Calculated properties

crystal	symmetry	system	method	remark	result
PdCuPO	P4/nmm	-	MACE-MPA-0 (machine-learned potential)	without LO-TO splitting	top optical phonon 457 cm⁻¹
TlGeP	P3m1	-	r2SCAN+SOC	-	theoretical band gap 0.00 eV
BaMgN12	F222	-	r2SCAN-L	-	volume 13.9 Å³ per atom
Ba3SSe2	C2/c	-	r2SCAN	-	volume 35.5 Å³ per atom
Ca3HfZr2Bi6	C2/m	-	r2SCAN	-	density 8.020 g/cm³; mean distance to the nearest neighbour 3.053 Å; lattice constant a 7.462 Å; lattice constant b 12.93 Å; lattice constant c 7.849 Å; β of the conventional cell 108.5 °
ordered Sr0.5Ca0.5S	R-3m	-	r2SCAN	-	energy of formation -2.45 eV per atom
CaLi2S2	P-3m1	-	r2SCAN+D3(BJ)	-	theoretical smallest direct gap 4.528 eV
Cd3ZnS3Te	P3m1	-3% biaxial strain in the (0001) plane	HSE06	-	theoretical band gap 0.38 eV